DFT results

| formula | symmetry | case | functional | remark | result |
|---|---|---|---|---|---|
| Zr3B4 | Immm, orthorhombic | - | PBEsol | - | calculated VBM–CBM gap 0.00 eV |
| ScIn3Te6 | R3, rhombohedral | - | r2SCAN | - | cell volume per atom 32.3 Å3/atom |
| W3MoSe2Te6 | P3m1 | -1.2% uniaxial strain along [1-100] | r2SCAN+rVV10 | - | frequency of the lowest Γ-point optical mode (negative values denote imaginary frequencies) 15.34 cm-1 |
| Cu2InAlSe4 | I-4, tetragonal | - | HSE06 | - | cell length a 5.733 angstrom; lattice parameter c 11.38 angstrom; calculated density 5.193 g cm⁻³; average distance from each atom to its closest neighbor 2.444 angstrom; minimum first-shell distance around In 2.598 angstrom; maximum distance from In to its first-shell neighbors 2.598 angstrom |
| NiAs-type IrSn | - | +1.5% biaxial strain in the (11-20) plane | r2SCAN | - | frequency of the lowest Γ-point optical mode (negative values denote imaginary frequencies) 98.23 cm-1 |
| In3Al3P5As | Cm, monoclinic | - | PET-OMat-S (machine-learned potential) | - | frequency of the lowest Γ-point optical mode (negative values denote imaginary frequencies) 56.96 cm-1 |
| Ga3AlAs3Sb | R3m, rhombohedral | - | GAM | - | single-crystal elastic constant C44 32.30 GPa; isotropic Poisson ratio (VRH) 0.214; HV (empirical estimate) 5.297 GPa; polycrystalline longitudinal sound velocity 4.577 km/s; aggregate shear-wave velocity VS 2.760 km/s; ΘD (elastic) 305.6 K |
| Ca3Hf2ZrO9 | Cmmm, orthorhombic | - | PBEsol | doubtful | direction-averaged hole mass mh (harmonic mean) 1.329 m₀ |
| Mg6Te5S | P31m, trigonal | - | TPSS | doubtful: it includes the strain energy of another functional's geometry | formation energy -1.01 eV per atom |
| Zr5Co4Cu | P4/mmm | - | SG4 | - | bulk modulus K 156 GPa |
| Ta5Cr | C2/m, monoclinic | -1% uniaxial strain along [001] | r2SCAN | - | cell length a 10.31 angstrom; unit-cell parameter b 3.209 angstrom; lattice parameter c 6.463 angstrom; calculated density 15.63 g cm⁻³; average distance from each atom to its closest neighbor 2.725 angstrom; minimum first-shell distance around Ta 2.690 angstrom |
| WCr2 | Fd-3m, cubic | - | HSE06 | - | calculated VBM–CBM gap 0.00 eV |